First-principles data

| Crystal | Symmetry | Functional | Remark | Result |
|---|---|---|---|---|
| Fe₁₃Zn₃ | Pm3̄m | DFT (r2SCAN) | - | largest atomic moment 2.81 μB; magnetisation 2.04 T; size of the spin polarisation at Fermi level 22 %; lead of parallel spins over the best other order 131 meV per magnetic atom |
| Y8C3N | R-3m | DFT-PBEsol | the magnetic order is undecided | largest atomic moment 0.04 μB; magnetisation 0.06 T; size of the spin polarisation at Fermi level 15 % |
| Cu₂CoTeO₆ | Ibca | r2SCAN+U+rVV10 | the magnetic order is undecided | largest atomic moment 2.56 μB; magnetisation 0.11 T; lead of parallel spins over the best other order -9 meV per magnetic atom |
| Fe₂GeO₅ | P1̄ | r2SCAN+U | - | largest atomic moment 4.00 μB; magnetisation 0.00 T; lead of parallel spins over the best other order -48 meV per magnetic atom |
| VCu | P4/nmm | DFT (r2SCAN) | - | largest atomic moment 0.83 μB; magnetisation 0.00 T; size of the spin polarisation at Fermi level 0.00 %; lead of parallel spins over the best other order -9 meV per magnetic atom |
| Hf₆CoGa₂ | P6̄2m | DFT (r2SCAN) | the magnetic order is undecided | largest atomic moment 0.08 μB; magnetisation 0.02 T; size of the spin polarisation at Fermi level 13 % |
| MnFeGa2 | P4/mmm | r2SCAN+rVV10 | - | largest atomic moment 3.31 μB; magnetisation 0.00 T; size of the spin polarisation at Fermi level 0.00 %; lead of parallel spins over the best other order -89 meV per magnetic atom |
| PtIrO₄ | Cmmm | DFT (r2SCAN) | the magnetic order is undecided | largest atomic moment 0.38 μB; magnetisation 0.00 T; size of the spin polarisation at Fermi level 0.00 %; lead of parallel spins over the best other order -3 meV per magnetic atom |
| Pd₇Cu | Fm3̄m | DFT (r2SCAN) | the magnetic order is undecided | largest atomic moment 0.28 μB; magnetisation 0.18 T; size of the spin polarisation at Fermi level 26 %; lead of parallel spins over the best other order 4 meV per magnetic atom |
| Cu₃Co₃Te₂O₁₂ | I2₁3 | r2SCAN+U | - | largest atomic moment 2.59 μB; magnetisation 0.16 T; lead of parallel spins over the best other order -9 meV per magnetic atom |
| Ni3Se8 | R-3 | DFT (r2SCAN) | the magnetic order is undecided | largest atomic moment 1.01 μB; magnetisation 0.05 T; size of the spin polarisation at Fermi level 40 %; lead of parallel spins over the best other order -45 meV per magnetic atom |
| Gd₂MgO₄ | Pnma | DFT (r2SCAN) | - | largest atomic moment 6.85 μB; magnetisation 0.00 T; lead of parallel spins over the best other order -4 meV per magnetic atom |
| Ba₂MoO₄ | Immm | r2SCAN+U | the magnetic order is undecided | largest atomic moment 1.08 μB; magnetisation 0.00 T; size of the spin polarisation at Fermi level 0.00 % |
| HfCrB₄ | P6/mmm | DFT (r2SCAN) | - | largest atomic moment 2.14 μB; magnetisation 0.46 T; size of the spin polarisation at Fermi level 57 %; lead of parallel spins over the best other order 34 meV per magnetic atom |
| La₅NiPb₃ | P6₃/mcm | DFT (r2SCAN) | the magnetic order is undecided | largest atomic moment 0.06 μB; magnetisation 0.03 T; size of the spin polarisation at Fermi level 42 %; lead of parallel spins over the best other order 3 meV per magnetic atom |
| MgCoF₆ | R3̄ | DFT (r2SCAN) | - | largest atomic moment 3.39 μB; magnetisation 0.00 T; lead of parallel spins over the best other order -8 meV per magnetic atom |
| Sc₄Zn | C2/m | DFT (r2SCAN) | - | largest atomic moment 0.34 μB; magnetisation 0.00 T; size of the spin polarisation at Fermi level 0.00 %; lead of parallel spins over the best other order -9 meV per magnetic atom |
| Ti₆CSe₂ | P6̄2m | DFT (r2SCAN) | - | largest atomic moment 0.32 μB; magnetisation 0.17 T; size of the spin polarisation at Fermi level 43 %; lead of parallel spins over the best other order 7 meV per magnetic atom |
| Zr3Fe8Sn | R3m | DFT (r2SCAN) | - | largest atomic moment 2.59 μB; magnetisation 1.05 T; size of the spin polarisation at Fermi level 21 %; lead of parallel spins over the best other order 34 meV per magnetic atom |
| Ca₂Fe₂N₃ | C2/m | DFT (r2SCAN) | - | largest atomic moment 2.84 μB; magnetisation 0.00 T; lead of parallel spins over the best other order -519 meV per magnetic atom |
| SrMnTeO6 | P312 | DFT (r2SCAN) | - | largest atomic moment 2.50 μB; magnetisation 0.00 T; lead of parallel spins over the best other order -3 meV per magnetic atom |
| TcNi₇ | Fm3̄m | DFT (r2SCAN) | - | largest atomic moment 1.37 μB; magnetisation 0.85 T; size of the spin polarisation at Fermi level 28 %; lead of parallel spins over the best other order 48 meV per magnetic atom |
| Sc₂CoCuSn₂ | P3m1 | r2SCAN+rVV10 | - | largest atomic moment 1.50 μB; magnetisation 0.00 T; size of the spin polarisation at Fermi level 0.00 %; lead of parallel spins over the best other order -74 meV per magnetic atom |
| Fe₉Co₂ | C2/m | DFT (r2SCAN) | - | largest atomic moment 2.84 μB; magnetisation 2.52 T; size of the spin polarisation at Fermi level 50 %; lead of parallel spins over the best other order 129 meV per magnetic atom |